RbPbCrCl$_6$ in P312, No. 149 was studied in r2SCAN+U+rVV10, where its Rb 4p electron count per atom (filled states) equals 6.0, its occupied Rb 4p band center relative to the valence band maximum equals -9.03 eV, its Pb 6s electron count per atom (filled states) equals 2.0, its occupied Pb 6s band center relative to the valence band maximum equals -5.79 eV, its Pb 6p electron count per atom (filled states) equals 1.2 and its Cr 3d electron count per atom (filled states) equals 4.4.

Within r2SCAN, Ag3Zn7Al in P3m1 is found to have an Ag 4d electron count per atom (filled states) of 9.8, an occupied Ag 4d band center relative to the Fermi level of -5.39 eV, a Zn 3d electron count per atom (filled states) of 10, an occupied Zn 3d band center relative to the Fermi level of -7.90 eV, an Al 3p electron count per atom (filled states) of 3.4 and an occupied Al 3p band center relative to the Fermi level of -4.02 eV.

Within r2SCAN+rVV10, Rb3K3Te4Se2 in P-62m is found to have a Te 5p electron count per atom (filled states) of 4.8, an occupied Te 5p band center relative to the valence band maximum of -1.54 eV, a Se 4p electron count per atom (filled states) of 4.8 and an occupied Se 4p band center relative to the valence band maximum of -2.00 eV.

AgSe3I in Pmna was studied in r2SCAN+rVV10, where its Ag 4d electron count per atom (filled states) equals 9.9, its occupied Ag 4d band center relative to the valence band maximum equals -3.12 eV, its Se 4p electron count per atom (filled states) equals 4.1, its I 5p electron count per atom (filled states) equals 5.5 and its occupied I 5p band center relative to the valence band maximum equals -1.78 eV.

CrNbSe5 in P21/m was studied in r2SCAN+rVV10, where its Cr 3d electron count per atom (filled states) equals 4.8, its occupied Cr 3d band center relative to the Fermi level equals -2.10 eV, its Nb 4d electron count per atom (filled states) equals 4.0, its Se 4p electron count per atom (filled states) equals 4.3 and its occupied Se 4p band center relative to the Fermi level equals -3.39 eV.

Fr$_4$Tl$_5$As in I4, No. 79 was studied in r2SCAN, where its As 4p electron count per atom (filled states) equals 3.7 and its occupied As 4p band center relative to the valence band maximum equals -2.11 eV.

beta-SrCN$_2$ was studied in r2SCAN, where its C 2p electron count per atom (filled states) equals 1.9, its occupied C 2p band center relative to the valence band maximum equals -4.49 eV, its N 2p electron count per atom (filled states) equals 4.1 and its occupied N 2p band center relative to the valence band maximum equals -2.77 eV.

Within r2SCAN+U, NiCoTeO$_6$ in P4$_2$nm, No. 102 is found to have a Ni 3d electron count per atom (filled states) of 8.1, an occupied Ni 3d band center relative to the valence band maximum of -2.79 eV, a Co 3d electron count per atom (filled states) of 6.9, an occupied Co 3d band center relative to the valence band maximum of -3.91 eV, a Te 5s electron count per atom (filled states) of 0.7 and an occupied Te 5s band center relative to the valence band maximum of -10.38 eV.

Within r2SCAN, AgZrSi2O7 in C2 is found to have an Ag 4d electron count per atom (filled states) of 9.4, an occupied Ag 4d band center relative to the valence band maximum of -2.42 eV, a Zr 4d electron count per atom (filled states) of 1.7, an occupied Zr 4d band center relative to the valence band maximum of -3.73 eV, a Si 3p electron count per atom (filled states) of 0.9 and an occupied Si 3p band center relative to the valence band maximum of -4.45 eV.

K$_2$GeTeO$_6$ in R3, No. 146 was studied in r2SCAN, where its K 3p electron count per atom (filled states) equals 6.0, its occupied K 3p band center relative to the valence band maximum equals -11.12 eV, its Ge 4s electron count per atom (filled states) equals 0.6, its occupied Ge 4s band center relative to the valence band maximum equals -6.84 eV, its Ge 4p electron count per atom (filled states) equals 1.0 and its occupied Ge 4p band center relative to the valence band maximum equals -3.75 eV.

Within r2SCAN+U, RbPu2F7 in Cmmm is found to have a Rb 4p electron count per atom (filled states) of 6.0, an occupied Rb 4p band center relative to the valence band maximum of -11.17 eV, a Pu 6d electron count per atom (filled states) of 0.9, an occupied Pu 6d band center relative to the valence band maximum of -5.88 eV, a Pu 5f electron count per atom (filled states) of 5.2 and an occupied Pu 5f band center relative to the valence band maximum of -0.37 eV.

Within r2SCAN, MgTiPt$_2$Sb$_2$ in I$\bar{4}$2d, No. 122 is found to have a Ti 3d electron count per atom (filled states) of 2.8, an occupied Ti 3d band center relative to the valence band maximum of -2.26 eV, a Pt 5d electron count per atom (filled states) of 9.1, an occupied Pt 5d band center relative to the valence band maximum of -4.28 eV, a Sb 5s electron count per atom (filled states) of 1.7 and an occupied Sb 5s band center relative to the valence band maximum of -10.28 eV.